DFT results

At the DFT-r2SCAN level, neutral H at an interstitial site in ordered In0.2Ga0.2Al0.6P (#8) (simulation box of 30 atoms) shows a largest shift of a host atom of 0.326 Å.
According to r2SCAN+rVV10, neutral interstitial Sn in GeSe3Sn (#14) (simulation box of 40 atoms) has a largest shift of a host atom of 0.775 Å.
At the r2SCAN+D3(BJ) level, neutral interstitial Nb in MoNb2S8Ta (#25) (simulation box of 24 atoms) shows a largest shift of a host atom of 0.149 Å.
At the DFT-r2SCAN level, neutral interstitial Sc in OScY3 (#221) (simulation box of 35 atoms) shows a largest shift of a host atom of 0.645 Å.
According to DFT-r2SCAN, a neutral Y interstitial in Y2TeSe (P63/mmc) (32-atom cell) has a largest shift of a host atom of 0.328 Å.
At the DFT-r2SCAN level, a neutral N interstitial in Sc5RuNi2 (I4/mcm) (32-atom cell) shows a largest shift of a host atom of 0.505 Å.
At the DFT-r2SCAN level, neutral H at an interstitial site in Pt3Y7 (#186) (simulation box of 40 atoms) shows a largest shift of a host atom of 0.242 Å.
At the DFT-r2SCAN level, a neutral N vacancy in N2NaTa (#122) (simulation box of 32 atoms) shows a largest shift of a host atom of 0.301 Å.
According to DFT-PBEsol, neutral interstitial In in As2In6NP3 (#6) (simulation box of 24 atoms) has a largest shift of a host atom of 0.911 Å.
At the DFT-r2SCAN level, neutral interstitial Ca in CaFe2Ni3 (#191) (simulation box of 36 atoms) shows a largest shift of a host atom of 1.417 Å.
At the DFT-r2SCAN level, neutral C at an interstitial site in BiSc2Te (#160) (simulation box of 28 atoms) shows a largest shift of a host atom of 0.564 Å.
According to DFT-r2SCAN, neutral N at an interstitial site in Co6IrPt (#187) (simulation box of 24 atoms) has a largest shift of a host atom of 0.120 Å.